crystal; case; functional; remark; ⟨ICOHP⟩ of intact W–W back bonds, before modification, surface W sites taking up 3 added F [eV]; back-bond strength as mean ICOHP after modification, intact W–W bonds of surface W bonded to 3 added F [eV]
initially bare W(100), after adsorbing 15.0 F per nm²; 0.80 nm² cell; r2SCAN+rVV10; "from a provisional projection; r2SCAN+rVV10's magnetism here may be an artefact"; -2.53; -1.95